Q: What does B3LYP-D4/C-PCM with no outer waters give for [Ge(C2H4O2)(OH)4]2- (solvent: water) (octahedral, singlet, ligand bound by 2 alcohol O; ligand, in any protonation state: ethylene glycol)?
A: The harmonic wavenumber of the highest-frequency mode is 3819 cm⁻¹.

Q: What does B3LYP-D4/C-PCM with no outer waters give for [Ba(OH)(H2O)7]⁺ dissolved in water (dodecahedral ligand environment, total spin 0)?
A: The harmonic wavenumber of the highest-frequency mode is 3851 cm⁻¹.

Q: What does B3LYP-D4/C-PCM with no outer waters give for aqueous [Zr(C4H3O6)(OH)2(H2O)2]⁻ (distorted pentagonal bipyramidal, singlet, ligand bound by 1 alcohol O, 1 alcohol OH and 1 carboxyl O, protonated at coordinated alcohol O; ligand, in any protonation state: L-tartrate)?
A: The harmonic wavenumber of the highest-frequency mode is 3836 cm⁻¹.

Q: What does B3LYP-D4/C-PCM with no outer waters give for the aqueous [Ru(C2H8N2)2(OH)(H2O)]²⁺ ion (octahedral, doublet, ligand bound by 4 amine N; ligand, in any protonation state: ethylenediamine)?
A: The harmonic wavenumber of the highest-frequency mode is 3811 cm⁻¹.

Task: estimate the B3LYP-D4/C-PCM with no outer waters result for aqueous [Sn(C2H4NO2)(OH)(H2O)] (distorted seesaw, singlet, ligand bound by 1 amine N and 1 carboxyl O; ligand, in any protonation state: glycinate).
Answer: harmonic wavenumber of the highest-frequency mode 3836 cm⁻¹

Task: estimate the B3LYP-D4/C-PCM with no outer waters result for the uncharged aqueous species [La(C2H5O7P2)(H2O)5] (distorted dodecahedral, singlet, ligand bound by 3 phosphoryl O, protonated at alcohol O and phosphoryl O; ligand, in any protonation state: 1-hydroxyethane-1,1-diphosphonate).
Answer: harmonic wavenumber of the highest-frequency mode 3840 cm⁻¹

Q: What does B3LYP-D4/C-PCM with no outer waters give for aqueous [WO2(C9H6NO)(OH)2]⁻ (distorted octahedral, singlet, ligand bound by 1 phenolic O and 1 ring N; ligand, in any protonation state: 8-hydroxyquinolinate)?
A: The harmonic wavenumber of the highest-frequency mode is 3805 cm⁻¹.

Task: estimate the B3LYP-D4/C-PCM with no outer waters result for aqueous [Ti(NH2OH)(H2O)5]³⁺ (octahedral, doublet, ligand bound by 1 O on N, protonated at amine N; ligand, in any protonation state: hydroxylamine).
Answer: harmonic wavenumber of the highest-frequency mode 3814 cm⁻¹

Q: What does B3LYP-D4/C-PCM with no outer waters give for [Ge(C2H4NO2)2(OH)4]2- (solvent: water) (octahedral, singlet, ligand bound by 2 amine N; ligand, in any protonation state: glycinate)?
A: The harmonic wavenumber of the highest-frequency mode is 3818 cm⁻¹.

Q: What does B3LYP-D4/C-PCM with no outer waters give for the uncharged aqueous species [Cr(SO4)(OH)(H2O)4] (octahedral, quartet, ligand bound by 1 sulfuryl O; ligand, in any protonation state: sulfate)?
A: The harmonic wavenumber of the highest-frequency mode is 3804 cm⁻¹.

Task: estimate the B3LYP-D4/C-PCM with no outer waters result for [Fe(C4H5O6)(H2O)4]⁺ dissolved in water (octahedral, quintet, ligand bound by 1 alcohol OH and 1 carboxyl O, protonated at alcohol O, carboxyl O and coordinated alcohol O; ligand, in any protonation state: L-tartrate).
Answer: harmonic wavenumber of the highest-frequency mode 3834 cm⁻¹

Task: estimate the B3LYP-D4/C-PCM with no outer waters result for [MoO3(HPO4)]2- (solvent: water) (tetrahedral, singlet, ligand bound by 1 phosphoryl O, protonated at phosphoryl O; ligand, in any protonation state: phosphate).
Answer: harmonic wavenumber of the highest-frequency mode 3764 cm⁻¹